Computed values

Formula & Symmetry & Case & Functional & Remark & Result \\
\hline
NaCl-type magnesium selenide & - & - & PBEsol & - & V/N 20 Å³ per atom \\
AlBP2 & P3m1 & -3% uniaxial strain along [1-100] & PBEsol & - & bulk modulus K 113 GPa \\
cubic perovskite cesium calcium tribromide & Pm$\bar{3}$m, no. 221 & - & PBEsol & - & calculated minimum direct energy gap 4.649 eV \\
rocksalt titanium(III) nitride & Fm$\bar{3}$m, no. 225 & uniaxial strain ∥ [110]: -2.4% & GFN1-xTB (tight binding) & without LO-TO splitting & highest optical phonon frequency at Γ 307 cm-1 \\